DFT results

G0W0@r2SCAN predicts that ScHBr2 (No. 194) has a calculated minimum direct gap minus fundamental gap from G0W0, excluding exciton binding of 0.18 eV.
r2SCAN predicts that ZrCrP (P-62m) has an enthalpy of formation of -0.96 eV/atom.
PBE gives Be2(HPO3)(H2PO2)2 (No. 8) a magnetization M of 0.00 μB/atom.
r2SCAN+U predicts that FeClF2 (Cc) has a maximum local magnetic moment of 3.97 μ_B, a μ_0M_s of 0.00 T and an energy by which FM order is favored over the best competing order of -125 meV per magnetic atom.
PBE gives tin(IV) fluoride (No. 22) an enthalpy of formation of -2.33 eV/atom. As measured, SnF4 (I4/mmm) has a formation enthalpy of -1188 kJ/mol (298.15 K).
PBE predicts that ZrTa7SeS (No. 129) has a ρ of 12.84 g/cm3, an E_compound − E_competing phases of 49 meV atom⁻¹, a cohesive energy per atom of 7.31 eV/atom and a D(EF) of 0.78 per eV per atom.
r2SCAN+rVV10 predicts that CsLa3O5 (No. 160) has an enthalpy of formation of -3.31 eV/atom.
PBE gives Li6B5 (No. 187) a magnetization M of 0.00 μB/atom.